reduced-density amorphous InGaZnO4 (ρ = 5.24 g cm⁻³), In atom (neighbours O at 2.11, 2.13, 2.19, 2.41 and 2.41 Å; H at 1.92 Å; nearest metal Ga at 2.97 Å; 1.92 Å from the defect) at an O vacancy holding two H (charge 0; as two H on metals; the missing O was bonded to 2 In and 2 Zn; nearest metals Zn at 2.1 Å, In at 2.2 Å, Zn at 2.6 Å, In at 3.2 Å and Ga at 3.4 Å) / LAK on r2SCAN geometries (remark: such values missed their lab check, which had only other elements; a learned potential made the glass; includes a lasting rearrangement of the glass; the sign means little, as η is near 1) / quadrupole coupling C_Q of ¹¹⁵In 210 MHz / field-gradient asymmetry η 0.97